Compound  Symmetry  Method  Blueshift of the highest-frequency Raman-active mode under 1% linear compression [1/cm]
Cu2ZnSiTe4  I-4, tetragonal  r²SCAN+rVV10  11.5
Cu2CdGeTe3S  Cm, monoclinic  r²SCAN+rVV10  16.4
CuCd2InS4  I-42m, tetragonal  r²SCAN+rVV10  11.7
TbNiGe  Pnma, orthorhombic  r²SCAN  11.9
RhGa2Si2  C2/m, monoclinic  r²SCAN  22.2
chalcopyrite CuAlS2  -  LDA  19.5